{"compound": "H interstitial (H_i) near the interface, m-ZrO₂(001) on a-SiO₂", "system": "4.7 Å into the monoclinic ZrO2 from interface 1, bonded to 1 O at charge +1, bonded to 3 Zr at charge -1", "method": "HISS", "remark": "one site in one model; shallow levels aren't counted", "q_stable at E_F = E_VBM of monoclinic ZrO₂ [e]": 1, "stable q for E_F = CBM of monoclinic ZrO₂ [e]": -1}